crystal & space group & theory & density [g/cm³] & formation energy with respect to competing phases [meV atom⁻¹] & cohesive energy of the solid [eV/atom] & total DOS at the Fermi energy [per eV per atom] \\
\hline
monoclinic Sr-Rh-Bi compound SrRhBi & No. 14 & r2SCAN & 7.99 & 46 & 3.80 & 0.26 \\